MnRb3Cs3Cl8 [R-3m] by r²SCAN+U+rVV10 -> electron band mass 0.53 m_e
CuC6N2H4SCl [Ima2] by r²SCAN+rVV10 -> density of states effective mass of holes 7.2 m_e, valence band effective density of states N_v at room temperature 4.9e+20 cm^-3, valence-band separation E_v1 − E_v2 0.00 eV
C12H24Si3 [Fdd2] by r²SCAN+rVV10 shifted to the HSE06 gap -> refractive index at 589 nm for light polarized along a 1.66, refractive index n_b at 589 nm 1.61, refractive index at 589 nm for light polarized along c 1.63
FeAuO [Cm] by DFT (r2SCAN) -> ω_p 3.35 eV, RMS Fermi velocity 3.45 ×10⁵ m/s, ρλ 22.4 ×10⁻¹⁶ Ω m², smallest principal plasma frequency 0.50 eV, largest principal plasma frequency 4.36 eV, product of resistivity and electron mean free path along the most favourable axis 12.9 ×10⁻¹⁶ Ω m²